Computed values

H interstitial in amorphous In-Ti-O (In:Ti = 5:1), 155-atom supercell, sample 2
functional: r2SCAN + transition-state theory
remark: a learned potential made the glass; the activation energy is too high, to judge by measurements on In-Ga-Zn oxides
activation energy of the defect's diffusivity at charge +1, 100 to 400 °C: 1.44 eV
Arrhenius pre-exponential of the diffusivity as log10(D0 in cm²/s), q = +1, T = 100–400 °C: -0.1

interstitial H in amorphous In-Ga-Zn oxide (In:Ga:Zn = 5:1:3), 168-atom sample no. 4
functional: r2SCAN + transition-state theory
remark: a learned potential made the glass; the activation energy is too high, to judge by measurements
activation energy of the defect's diffusivity at charge +1, 100 to 400 °C: 1.04 eV
Arrhenius pre-exponential of the diffusivity as log10(D0 in cm²/s), q = +1, T = 100–400 °C: -3.3